Calculated properties

Q: What does DFT (PBEsol) give for BiSbO₃ (space group Pna2₁)?
A: The harmonic mean of the directional hole effective masses is 0.975 m_e, the Hill-averaged shear modulus GH is 22.61 GPa, the Young's modulus (Voigt–Reuss–Hill average) is 53.11 GPa, the maximum phonon frequency at Γ (simulation cell) is 634.6 cm-1, the energy of mixing ΔE_mix (reference states: Bi₂O₃ and Sb₂O₃, both in space group Pccn) is -10.34 meV per atom and the ν_VRH is 0.174.

Q: What does HISS give for CaPdAs₂O₆ (space group R3) (remark: doubtful: the cell may not be fully relaxed)?
A: The calculated VBM–CBM gap is 3.1 eV.

Q: What does GW (G₀W₀@r2SCAN) give for Ti2SnGeO8 (space group Cmmm)?
A: The calculated lowest direct bandgap is 3.191 eV.

Q: What does r2SCAN+rVV10 give for Sc₃GaAlN₅ (space group I4mm) (remark: doubtful: it includes the strain energy of another functional's geometry)?
A: The formation energy per atom is -1.6 eV atom⁻¹.

Q: What does MS-PBEl give for Cu₂Al (space group P3̄m1)?
A: The D(E) averaged from about 0.2 eV below to about 0.2 eV above EF is 0.217 states/eV per atom.

Task: estimate the r2SCAN meta-GGA result for La₂CuZnSi₂ (space group P6̄m2).
Answer: V/N 22 Å³/atom

Task: estimate the DFT-LDA result for AlB₂N₃ (space group Cm).
Answer: calculated VBM–CBM gap 2.6 eV

Q: What does r2SCAN meta-GGA give for TaNbW₂BC (space group P1)?
A: The average distance d_avg from B to the 6 nearest atoms is 2.187 Å.